{"formula": "dissociative attachment process e + WOS → S⁻ + WO in the gas phase", "xc": "r2SCAN-D4//ωB97X-D3(BJ)", "remark": "not checked against measurements; a ground state's spin is unsure", "thermodynamic threshold energy at 0 K [eV]": 3.27}
{"formula": "IGZO", "sg": "P2/m, no. 10", "case": "Ir on the Ga site, Ga and Zn ordered in rows, charge +3, spin 1/2, about Cs symmetry, nucleus: In with 6 O at 2.12 to 2.31 Å, 3.71 Å from the atom with the most spin, mean of 2 alike", "xc": "DD-PBE0 on HSE06 geometries", "remark": "the isotropic part lacks core polarization", "¹¹⁵In isotropic hyperfine constant [MHz]": -40.7, "b(¹¹⁵In) (A∥ = a + 2b) [MHz]": 2.37}